formula; case; functional; remark; thermodynamic transition level ε(+1/-1) relative to the valence band maximum of amorphous Si2N2O [eV]; CTL (+1/-1) depth below the a-Si2N2O CBM [eV]
interstitial H near the interface of Si2N2O on Si(001); 0.4 Å into the amorphous Si2N2O from interface 2, bonded to 1 N at charge +1, bonded to 1 N at charge -1; HSE06; "one site in one model; one charge is only metastable; the H stays a proton, with its electrons on the stack's own atoms; this method missed its lab check"; 3.13; 1.87